4H-CSi (space group P63mc, No. 186), magnesium at the silicon position adjacent to silicon on the carbon site, Si on h and C on k, m = 1 μB at charge +1, m = 0 μB at charge 0, q = 0 in a metastable configuration by HSE06 hybrid DFT (remark: it has rearranged away from the named sites; one charge is never the lowest (negative U); such energies were too low in their lab check) => vertical emission energy if radiative (electron capture at charge +1) 1.53 eV, vertical photoionization energy (electron release from charge 0) 2.80 eV, vertical emission energy if radiative (hole capture at charge 0) 0.34 eV, vertical photoionization energy (hole release from charge +1) 1.61 eV